DFT results

Calculations on YAg2InH8 (I-4) with DFT (LDA) yield a computed band gap of 0.00 eV.
With TPSS, we obtain for a 2D form of ordered W₀.₅Mo₀.₅S₂ (both in-plane lattice constants changed by +1.5%) a computed band gap of 1.38 eV.
With DFT-r2SCAN, we obtain for TiHfCN (P4/mmm) (+0.5% biaxial strain in the (001) plane) a computed band gap of 0.00 eV.
Calculations on SrBaZr2O6 (Pmm2) with DFT-r2SCAN yield a computed band gap of 3.80 eV.